Simulation summary

r2SCAN+rVV10 run on La5ZnTe4 in I4/m finished: total magnetic moment per atom = 0.00 μB per atom
DFT-r2SCAN run on Cd6GeO8 in Fm-3m finished: total magnetic moment per atom = 0.00 μB per atom
DFT-HSE06 run on As3 Rb2 in Fmmm, No. 69 finished: total magnetic moment per atom = 0.00 μB per atom
DFT-r2SCAN run on Al4 Ca1 Gd1 in F-43m, No. 216 finished: total magnetic moment per atom = 0.00 μB per atom
DFT-HSE06 run on MgZrO3 (magnesium zirconate) in R-3, No. 148 finished: total magnetic moment per atom = 0.00 μB per atom
DFT-r2SCAN run on CePd2Zn3 in P6/mmm (remark: the magnetic order is undecided) finished: total magnetic moment per atom = 0.24 μB per atom
r2SCAN+rVV10 run on AgCd2GaS4 in Pmn21 finished: total magnetic moment per atom = 0.00 μB per atom
r2SCAN+rVV10 run on Sr3AlSb3 in Cmce finished: total magnetic moment per atom = 0.00 μB per atom
DFT-r2SCAN run on Li2Cr2O7 (lithium dichromate) in C2/c, No. 15 finished: total magnetic moment per atom = 0.00 μB per atom
r2SCAN+rVV10 run on Ge4 Se1 Te3 in R3m, No. 160 finished: total magnetic moment per atom = 0.00 μB per atom
DFT-HSE06 run on LiBaP in P63/mmc finished: total magnetic moment per atom = 0.00 μB per atom
r2SCAN+rVV10 run on Br5 Cs1 Hg2 in P2_1/m, No. 11 finished: total magnetic moment per atom = 0.00 μB per atom
DFT-r2SCAN run on Co1 Ni1 Si1 in Pnma, No. 62 (remark: the magnetic order is undecided) finished: total magnetic moment per atom = 0.00 μB per atom
HSE06+D3 run on AuAsS in P21/m finished: total magnetic moment per atom = 0.00 μB per atom
r2SCAN+rVV10 run on Hf1 Pt8 in I4/mmm, No. 139 finished: total magnetic moment per atom = 0.00 μB per atom
DFT-r2SCAN run on MgHgSn2P4 in I-4 finished: total magnetic moment per atom = 0.00 μB per atom